Calculated properties

| Formula | Symmetry | Case | Functional | Remark | Result |
|---|---|---|---|---|---|
| Ga1 N1 | - | Pb incorporated on the Ga sublattice (Pb_Ga), μ_tot(q = 0) = 1 μB, μ_tot(q = -1) = 0 μB | HISS | such barriers missed their lab check, and real ones can be far lower | ΔEb for electron capture, q = 0 (classical, from potential energy curves along the configuration coordinate) 0.01 eV; Marcus-theory energy barrier to electron capture, initial charge 0 0.01 eV |
| beta-Si3N4 | P63/m | interstitial C, net spin 1 μB at charge -1 and 0 μB at charge -2, in a metastable form at charge -1 | DD-r2SCAN | from an extrapolated curve; such barriers missed their lab check, and real ones can be far lower | classical hole-capture energy barrier from the crossing of the configuration-coordinate curves, initial charge -2 1.45 eV |
| monoclinic HfO2 | P21/c | Cu on Hf's site, net spin 2 μB at charge -1 and 1 μB at charge -2, in a metastable form at charge -1 | DD-r2SCAN | the host also self-traps holes; from an extrapolated curve; such barriers missed their lab check, and real ones can be far lower | classical hole-capture energy barrier from the crossing of the configuration-coordinate curves, initial charge -2 0.07 eV |
| alpha-quartz SiO2 | P3221, No. 154 | Cu interstitial defect (Cu_i), N↑ − N↓ equivalent to 1 μB at q = +2 and 0 μB at q = +1, higher-lying local minimum at q = +1 | hybrid DFT (HSE06) | such barriers missed their lab check, and real ones can be far lower | classical hole-capture energy barrier from the crossing of the configuration-coordinate curves, initial charge +1 0.01 eV; Marcus-theory energy barrier to hole capture, initial charge +1 0.01 eV |